Relaxed structures from a DFT study of Rh on Ta's site in Ta2O5 (C2/c)

They can include metastable forms and reference structures, such as a clean host or a free molecule. Learned potentials proposed many of the starting structures, and made any amorphous part.

A periodic cell (O50RhTa19, net moment 2 μB), relaxed in DD-RSH-CAM with forces of up to 0.11 eV/Å left:
70
Lattice="6.4114 -7.3006 0.0282 -7.7548 -2.4335 5.341 -5.068 -7.3006 -5.3974" pbc="T T T"
Ta -0.669 -13.44 -4.125
Ta -3.613 -10.945 -4.007
O -5.378 -6.763 -4.021
Rh -3.532 -6.077 -3.819
O -1.782 -14.932 -3.359
O -1.798 -10.064 -3.374
O 2.139 -11.94 -2.778
O -4.275 -9.489 -2.811
O -0.808 -12.402 -2.595
O -7.212 -9.991 -2.613
O -0.805 -7.556 -2.583
O -3.308 -11.818 -2.062
O 3.13 -9.409 -2.015
O -3.292 -6.953 -2.039
Ta -1.397 -10.923 -1.481
Ta -7.857 -8.521 -1.496
O -6.087 -7.857 -1.369
Ta -1.428 -6.079 -1.447
Ta -4.222 -13.272 -1.309
O -6.052 -12.789 -1.322
Ta 2.147 -10.963 -1.251
O 0.359 -10.275 -1.339
Ta -4.297 -8.515 -1.28
O 0.346 -5.417 -1.342
Ta 2.132 -6.062 -1.213
O -2.556 -14.303 -0.664
O -8.865 -11.849 -0.714
O -2.454 -9.4 -0.705
O -2.45 -4.534 -0.685
O 3.964 -6.971 -0.641
O -4.94 -9.991 -0.13
O 1.472 -7.537 -0.083
O -4.939 -5.114 -0.121
O 1.438 -2.687 -0.145
O -4.954 -14.976 0.007
O -7.86 -14.37 0.065
O -1.514 -11.931 0.05
O -7.878 -9.466 0.062
O -1.478 -7.046 0.09
O -1.475 -2.181 0.086
O -3.998 -12.533 0.647
O -10.358 -10.102 0.605
O -3.961 -7.623 0.647
O -3.956 -2.76 0.647
O 2.441 -5.168 0.666
Ta -8.578 -10.929 1.191
Ta -2.135 -8.53 1.23
Ta -8.54 -6.087 1.2
Ta -2.118 -3.664 1.233
O -6.768 -11.59 1.301
O -0.338 -9.165 1.329
O -6.756 -6.728 1.298
O -0.337 -4.306 1.341
Ta -5.001 -10.95 1.422
Ta 1.449 -8.526 1.446
Ta -4.969 -6.074 1.428
O -3.132 -10.064 1.993
O -9.517 -7.639 1.98
O -3.114 -5.194 1.999
O -5.607 -9.487 2.582
O 0.789 -7.07 2.634
O -5.6 -4.613 2.572
O -8.557 -5.114 2.738
O -2.145 -7.55 2.767
O -4.615 -6.971 3.342
O -4.627 -2.101 3.332
Ta -2.801 -10.942 3.912
Ta -2.796 -6.084 3.93
O -1.021 -10.272 3.999
Ta -5.657 -3.604 4.116

A periodic cell (O50RhTa19, charge -1, net moment 1 μB), relaxed in DD-RSH-CAM with forces of up to 0.13 eV/Å left:
70
Lattice="6.4114 -7.3006 0.0282 -7.7548 -2.4335 5.341 -5.068 -7.3006 -5.3974" pbc="T T T"
Ta -0.649 -13.456 -4.138
Ta -3.622 -10.965 -3.982
O -5.379 -6.757 -4.045
Rh -3.518 -6.065 -3.821
O -1.777 -14.943 -3.364
O -1.802 -10.066 -3.375
O 2.142 -11.907 -2.776
O -4.28 -9.492 -2.804
O -0.804 -12.414 -2.598
O -7.205 -9.992 -2.616
O -0.808 -7.552 -2.596
O -3.307 -11.838 -2.04
O 3.132 -9.396 -2.005
O -3.28 -6.962 -1.98
Ta -1.422 -10.958 -1.485
Ta -7.846 -8.517 -1.489
Ta -1.468 -6.081 -1.458
O -6.08 -7.848 -1.373
O 0.33 -5.428 -1.351
Ta -4.258 -13.337 -1.272
O -6.065 -12.777 -1.326
Ta 2.123 -10.955 -1.267
O 0.334 -10.279 -1.347
Ta -4.286 -8.503 -1.282
Ta 2.107 -6.059 -1.21
O -2.51 -14.3 -0.671
O -8.856 -11.859 -0.724
O -2.459 -9.405 -0.693
O -2.454 -4.531 -0.681
O 3.965 -6.967 -0.639
O -4.969 -14.937 -0.124
O -4.944 -9.974 -0.115
O 1.476 -7.549 -0.092
O -4.944 -5.108 -0.115
O 1.438 -2.684 -0.117
O -7.882 -14.36 0.071
O -1.495 -11.929 0.066
O -7.852 -9.475 0.057
O -1.463 -7.042 0.093
O -1.475 -2.179 0.088
O -10.318 -10.112 0.569
O -3.975 -12.505 0.657
O -3.956 -7.62 0.661
O 2.412 -5.174 0.657
O -3.954 -2.76 0.658
Ta -8.589 -10.931 1.187
Ta -2.128 -8.531 1.223
Ta -8.54 -6.09 1.212
Ta -2.127 -3.66 1.229
O -6.765 -11.597 1.293
O -0.333 -9.166 1.335
O -6.751 -6.731 1.307
O -0.347 -4.309 1.34
Ta -5.006 -10.95 1.421
Ta -4.973 -6.069 1.43
Ta 1.456 -8.524 1.452
O -3.126 -10.057 2.003
O -9.496 -7.614 1.977
O -3.114 -5.196 1.999
O -5.609 -9.489 2.584
O 0.802 -7.057 2.608
O -5.591 -4.618 2.587
O -8.547 -5.107 2.748
O -2.143 -7.548 2.763
O -4.62 -6.979 3.343
O -4.624 -2.1 3.33
Ta -2.804 -10.941 3.911
Ta -2.805 -6.089 3.93
O -1.022 -10.276 3.995
Ta -5.664 -3.599 4.139

A periodic cell (O50RhTa19, charge -2), relaxed in DD-RSH-CAM:
70
Lattice="6.4114 -7.3006 0.0282 -7.7548 -2.4335 5.341 -5.068 -7.3006 -5.3974" pbc="T T T"
Ta -0.648 -13.448 -4.149
O -5.38 -6.749 -4.064
Ta -3.627 -11.007 -3.932
Rh -3.513 -6.068 -3.814
O -1.764 -14.95 -3.375
O -1.795 -10.063 -3.38
O 2.141 -11.898 -2.771
O -4.28 -9.488 -2.805
O -0.784 -12.429 -2.6
O -7.198 -9.991 -2.625
O -0.81 -7.55 -2.596
O -3.278 -11.834 -2.046
O 3.128 -9.389 -2.009
O -3.283 -6.965 -1.965
Ta -1.478 -11.001 -1.487
Ta -7.857 -8.506 -1.483
Ta -1.48 -6.075 -1.462
O -6.104 -12.698 -1.386
O 0.308 -10.296 -1.364
O -6.076 -7.854 -1.375
Ta 2.089 -10.945 -1.269
Ta -4.288 -8.503 -1.282
O 0.327 -5.438 -1.344
Ta -4.368 -13.499 -1.173
Ta 2.109 -6.063 -1.213
O -2.42 -14.27 -0.681
O -8.856 -11.849 -0.724
O -2.463 -9.401 -0.686
O 3.967 -6.967 -0.655
O -2.456 -4.532 -0.689
O -4.945 -14.846 -0.143
O -4.944 -9.967 -0.112
O 1.483 -7.567 -0.106
O -4.949 -5.108 -0.113
O 1.46 -2.693 -0.08
O -7.888 -14.346 0.059
O -1.471 -11.909 0.099
O -7.848 -9.478 0.056
O -1.465 -7.039 0.092
O -1.476 -2.174 0.084
O -10.305 -10.11 0.568
O -3.957 -12.485 0.663
O -3.958 -7.617 0.665
O 2.423 -5.191 0.656
O -3.953 -2.762 0.657
Ta -8.586 -10.94 1.192
Ta -2.124 -8.529 1.216
Ta -8.534 -6.093 1.203
Ta -2.14 -3.652 1.226
O -6.757 -11.595 1.294
O -0.337 -9.168 1.336
O -6.747 -6.736 1.32
O -0.355 -4.309 1.321
Ta -4.995 -10.953 1.417
Ta -4.973 -6.067 1.436
Ta 1.451 -8.503 1.466
O -3.124 -10.055 1.999
O -9.48 -7.612 1.976
O -3.125 -5.194 1.991
O -5.606 -9.482 2.577
O 0.807 -7.054 2.575
O -5.594 -4.623 2.597
O -8.547 -5.109 2.748
O -2.146 -7.546 2.759
O -4.631 -6.98 3.336
O -4.617 -2.107 3.334
Ta -2.803 -10.946 3.905
Ta -2.792 -6.071 3.921
O -1.022 -10.285 4.003
Ta -5.663 -3.619 4.164

A periodic cell (O50RhTa19, charge -3, net moment 1 μB), relaxed in DD-RSH-CAM with forces of up to 0.30 eV/Å left:
70
Lattice="6.4114 -7.3006 0.0282 -7.7548 -2.4335 5.341 -5.068 -7.3006 -5.3974" pbc="T T T"
Ta -0.71 -13.47 -4.152
O -5.594 -6.994 -4.08
Ta -3.652 -11.014 -3.925
Rh -3.515 -6.145 -3.83
O -1.787 -10.064 -3.401
O -1.833 -14.946 -3.347
O 2.145 -11.92 -2.773
O -4.286 -9.48 -2.814
O -0.759 -12.434 -2.58
O -7.196 -9.971 -2.629
O -0.805 -7.56 -2.599
O -3.263 -11.811 -2.078
O 3.148 -9.39 -2.018
O -3.268 -6.994 -1.919
Ta -1.459 -11 -1.52
Ta -7.868 -8.501 -1.471
Ta -1.508 -6.063 -1.495
O -6.101 -12.7 -1.369
O 0.323 -10.268 -1.395
O -6.087 -7.856 -1.353
Ta 2.095 -10.948 -1.301
Ta -4.294 -8.509 -1.282
O 0.322 -5.452 -1.299
Ta 2.086 -6.058 -1.223
Ta -4.375 -13.525 -1.147
O -2.418 -14.257 -0.661
O -8.834 -11.872 -0.729
O -2.471 -9.394 -0.69
O 3.926 -6.963 -0.674
O -2.466 -4.535 -0.681
O -4.957 -14.887 -0.184
O -4.945 -9.976 -0.118
O 1.479 -7.579 -0.103
O -4.944 -5.091 -0.117
O 1.449 -2.689 -0.086
O -7.87 -14.373 0.066
O -1.435 -11.858 0.083
O -7.834 -9.484 0.057
O -1.453 -7.032 0.099
O -1.48 -2.193 0.053
O -10.267 -10.153 0.557
O 2.374 -5.185 0.638
O -3.944 -12.487 0.653
O -3.967 -7.611 0.666
O -3.951 -2.754 0.676
Ta -8.57 -10.951 1.194
Ta -2.112 -8.509 1.188
Ta -8.5 -6.044 1.212
Ta -2.165 -3.635 1.225
O -6.735 -11.611 1.292
O -0.345 -9.186 1.343
O -6.713 -6.702 1.309
O -0.371 -4.299 1.328
Ta -4.983 -10.945 1.425
Ta -4.947 -6.052 1.43
Ta 1.437 -8.498 1.476
O -3.144 -10.027 1.997
O -3.112 -5.189 1.992
O -9.274 -7.503 2.094
O -5.64 -9.486 2.563
O 0.783 -7.044 2.572
O -5.575 -4.612 2.601
O -8.493 -5.002 2.723
O -2.148 -7.546 2.751
O -4.634 -6.983 3.34
O -4.618 -2.105 3.35
Ta -2.792 -10.907 3.912
Ta -2.785 -6.092 3.936
O -1.011 -10.244 4.019
Ta -5.674 -3.625 4.178

A periodic cell (O50RhTa19, charge -4), relaxed in DD-RSH-CAM with forces of up to 0.12 eV/Å left:
70
Lattice="6.4114 -7.3006 0.0282 -7.7548 -2.4335 5.341 -5.068 -7.3006 -5.3974" pbc="T T T"
Ta -0.712 -13.456 -4.159
O -5.588 -6.967 -4.078
Ta -3.635 -11.005 -3.919
Rh -3.518 -6.138 -3.823
O -1.838 -14.934 -3.354
O -1.781 -10.071 -3.403
O 2.131 -11.897 -2.765
O -4.28 -9.482 -2.807
O -0.76 -12.429 -2.585
O -7.206 -9.966 -2.626
O -0.806 -7.571 -2.581
O -3.258 -11.824 -2.059
O 3.141 -9.393 -2.01
O -3.275 -6.995 -1.916
Ta -1.461 -10.991 -1.518
Ta -7.856 -8.535 -1.502
Ta -1.504 -6.074 -1.498
O -6.093 -12.697 -1.361
O 0.316 -10.262 -1.388
O -6.084 -7.846 -1.362
Ta 2.093 -10.941 -1.284
Ta -4.302 -8.506 -1.274
O 0.321 -5.442 -1.307
Ta -4.359 -13.528 -1.155
Ta 2.081 -6.054 -1.215
O -2.423 -14.254 -0.656
O -8.832 -11.868 -0.735
O -2.464 -9.396 -0.692
O 3.927 -6.963 -0.675
O -2.489 -4.546 -0.682
O -4.955 -14.879 -0.172
O -4.947 -9.973 -0.111
O 1.469 -7.568 -0.105
O -4.954 -5.097 -0.114
O 1.45 -2.696 -0.095
O -1.484 -2.193 0.048
O -7.875 -14.369 0.051
O -1.427 -11.856 0.083
O -7.834 -9.487 0.069
O -1.452 -7.025 0.105
O -10.267 -10.162 0.561
O 2.387 -5.194 0.641
O -3.943 -12.48 0.662
O -3.964 -7.616 0.662
O -3.982 -2.751 0.686
Ta -8.569 -10.935 1.183
Ta -2.107 -8.51 1.193
Ta -8.497 -6.054 1.195
Ta -2.135 -3.646 1.191
O -6.733 -11.612 1.293
O -0.345 -9.185 1.339
O -6.715 -6.711 1.315
O -0.351 -4.304 1.337
Ta -4.987 -10.951 1.43
Ta -4.943 -6.054 1.437
Ta 1.447 -8.508 1.471
O -3.136 -10.023 1.989
O -3.129 -5.203 1.991
O -9.282 -7.508 2.091
O -5.631 -9.49 2.568
O 0.771 -7.048 2.576
O -5.585 -4.613 2.593
O -8.505 -5.01 2.711
O -2.14 -7.547 2.752
O -4.634 -6.984 3.344
O -4.627 -2.097 3.346
Ta -2.796 -10.906 3.897
Ta -2.777 -6.074 3.92
O -1.008 -10.26 4.03
Ta -5.67 -3.635 4.18
